DFT results

When MnS (Fm-3m) is measured, the ordered moment is 5 μB (α, for Mn, low temperature, neutron diffraction). Within r²SCAN, rocksalt manganese sulfide is found to have a maximum local magnetic moment of 4.30 μ_B, a spontaneous magnetization of 0.00 T and a min(E_non-FM) − E_FM of -116 meV per magnetic atom.